First-principles data

compound; symmetry; method; energy spacing of the two uppermost valence bands [eV]
BaTi4N6; Cmcm; r²SCAN; 0.00
Na2MgBr4; Cmmm; r2SCAN+rVV10; 0.00
vacancy-ordered double perovskite rubidium hexabromopalladate(IV); -; r2SCAN+rVV10; 0.00
Ba2SiTe2Se2; P21/m; r2SCAN+rVV10; 0.31